Computed values

Formula	System	Theory	Remark	Core-level C 1s binding energy (from the vacuum level of the adsorbate-free surface, calibrated to one measured line) [eV]
monoclinic HfO2(-111) hydroxylated to 2.3 bridged and 2.3 terminal OH groups/nm²	C atom (in C7H12NOZr; bonded to H, 2 C and Zr; one of 5 alike) of the adsorbed product of the step O-Zr(C5H5)(NMe2)2* + H2O → O-Zr(C5H5)(NMe2)(OH)* + HNMe2 (earlier: ZrCp(NMe2)3 binds at O-H and loses NMe2 as HNMe2), θ = 0.76 nm⁻²	PBEsol ΔSCF on r2SCAN+rVV10 geometries	its lab check passed, but had no case like this; the product may have lower forms	289.93
α-cristobalite SiO2(101) with 4.9 single silanols per nm²	C atom (in C8H23OSb2Si2; bonded to 3 H and Si; one of 6 alike) of the adsorbed product of the step O-Sb(OEt)2* + Sb(SiMe3)3 → O-Sb(OEt)(Sb(SiMe3)2)* + SiMe3(OEt) (earlier: Sb(OEt)3 binds at O-H and loses OEt as EtOH), coverage 0.61 per nm²	PBEsol ΔSCF on r2SCAN+rVV10 geometries	its lab check passed, but had no case like this; the product may have lower forms; less sure, as electrons probably drifted into a level that the hole pulls down	289.86
wurtzite ZnO(10-10) bearing 11.9 F per nm² after fluorination	C atom (bonded to O and 2 C; one of 2 alike) of intact adsorbed hexafluoroacetylacetone (enol), θ = 0.75 nm⁻²	PBEsol ΔSCF on r2SCAN+rVV10 geometries	its lab check passed, but had no case like this; the surface is metastable, as it has a lower form; at best metastable, as a reacted form is lower; a bond of the surface opens; less sure, as electrons probably drifted into a level that the hole pulls down	294.09
hydroxylated monoclinic ZrO2(-111), with 4.5 bridging OH per nm²	C atom (bonded to 3 H and C; C-C 1.53 Å) of intact adsorbed AlEt3, coverage 0.75 per nm²	HSE06 ΔSCF on r2SCAN+rVV10 geometries	its lab check passed, but had no case like this; a bond of the surface opens	289.29